DFT results

[LAK on r2SCAN geometries] amorphous In-Ga-Zn oxide (In:Ga:Zn = 2:2:1), O atom (bonded to 1 In, 1 Ga and 1 Zn at 1.80 to 2.08 Å), defect-free, quenched sample 2 (remark: such values missed their lab check; a learned potential made the glass): ¹⁷O quadrupolar coupling constant C_Q = 4.65 MHz
[LAK on r2SCAN geometries] amorphous In-Ga-Zn oxide (In:Ga:Zn = 10:1:1), O atom (bonded to 3 In; 3.90 Å from the defect) at interstitial H (charge -1; as H on metal; nearest metals In at 1.9 Å, In at 1.9 Å, In at 2.4 Å, Zn at 2.7 Å and In at 3.0 Å) (remark: such values missed their lab check; a learned potential made the glass; usually not the lowest form at this charge; the sign means little, as η is near 1): ¹⁷O quadrupolar coupling constant C_Q = 2.43 MHz
[HSE06 on r2SCAN geometries] amorphous In-Ga-Zn-O (In:Ga:Zn = 4:2:3), O atom (bonded to 4 In; 3.27 Å from the defect) at interstitial H (charge -1; as a hydroxyl; nearest metals In at 2.3 Å, In at 2.5 Å, Zn at 2.5 Å, In at 2.6 Å and In at 2.8 Å) (remark: such values missed their lab check; a learned potential made the glass; metals trap two of the electrons, and in HSE06 such forms are almost never as stable as charge +1): ¹⁷O quadrupolar coupling constant C_Q = -1.98 MHz
[DFT-r2SCAN] amorphous In-Ga-Zn-O (In:Ga:Zn = 1:3:2), O atom (bonded to 1 In and 2 Ga; to 2 Ga and 1 Zn without the defect; 3.88 Å from the defect) at an O vacancy holding one H (charge -1; as H on metal; the missing O was bonded to 1 In, 1 Ga and 1 Zn; nearest metals Zn at 1.8 Å, In at 2.3 Å, Ga at 2.8 Å, Zn at 3.2 Å and Ga at 3.5 Å) (remark: such values missed their lab check; a learned potential made the glass; metals trap two of the electrons, and in HSE06 such forms are almost never as stable as charge +1; includes a lasting rearrangement of the glass): ¹⁷O quadrupolar coupling constant C_Q = 4.47 MHz, quadrupole asymmetry parameter η = 0.85
[DFT-r2SCAN] amorphous In-Ga-Zn oxide (In:Ga:Zn = 1:4:1), O atom (neighbours Ga at 1.83 Å (which has 4 O), Ga at 1.89 Å (4 O), Ga at 1.92 Å (4 O); 2.22 Å from the defect) at an O vacancy (charge +2; the missing O was bonded to 3 Ga; nearest metals Ga at 2.0 Å, Ga at 2.1 Å, Ga at 2.2 Å, Ga at 2.9 Å and Ga at 3.5 Å) (remark: such values missed their lab check; a learned potential made the glass; includes a lasting rearrangement of the glass): ¹⁷O quadrupolar coupling constant C_Q = 6.68 MHz, quadrupole asymmetry parameter η = 0.23
[DFT-r2SCAN] amorphous InGaZnO4 of low density (5.53 g/cm³), O atom (bonded to 2 In and 2 Zn; 3.26 Å from the defect) at an O vacancy (charge 0; the missing O was bonded to 3 In; nearest metals In at 1.8 Å, In at 2.3 Å, In at 2.3 Å, Ga at 3.6 Å and Zn at 3.6 Å) (remark: such values missed their lab check; a learned potential made the glass): ¹⁷O quadrupolar coupling constant C_Q = -1.89 MHz, quadrupole asymmetry parameter η = 0.09
[LAK on r2SCAN geometries] amorphous InGaO_x (In/Ga = 3/1), O atom (neighbours Ga at 1.80 Å (which has 4 O), Ga at 1.90 Å (5 O), In at 2.04 Å (5 O); 3.96 Å from the defect) at interstitial H (charge -1; as H on metal; nearest metals Ga at 1.7 Å, In at 1.7 Å, Ga at 2.6 Å, In at 2.9 Å and In at 3.4 Å) (remark: such values missed their lab check; a learned potential made the glass; usually not the lowest form at this charge; includes a lasting rearrangement of the glass): ¹⁷O quadrupolar coupling constant C_Q = 4.70 MHz, quadrupole asymmetry parameter η = 0.55
[HSE06 on r2SCAN geometries] amorphous In-Ga-Zn oxide (In:Ga:Zn = 1:1:4), O atom (bonded to 2 Ga and 2 Zn; to 2 Ga and 1 Zn without the defect; 3.03 Å from the defect) at interstitial H (charge -1; as H on metal; nearest metals Zn at 1.6 Å, Zn at 1.9 Å, Zn at 2.6 Å, Zn at 2.8 Å and Zn at 2.9 Å) (remark: such values missed their lab check; a learned potential made the glass; usually not the lowest form at this charge; includes a lasting rearrangement of the glass): ¹⁷O quadrupolar coupling constant C_Q = 5.72 MHz